Simulation summary

At the rSCAN level, AuIn2 [Fm-3m] ((001)-plane biaxial strain: +0.5%) shows an electronic density of states near the Fermi level (within about 0.2 eV) of 0.329 states/eV per atom and a ⟨v_F⟩ of 12.02 10⁵ m/s.
According to DFT (PBE), PdCo2NiO4 [P2/m] (-2.25% (100) biaxial strain, out-of-plane dimension fixed) (remark: doubtful) has an electronic density of states near the Fermi level (within about 0.2 eV) of 0.235 states/eV per atom.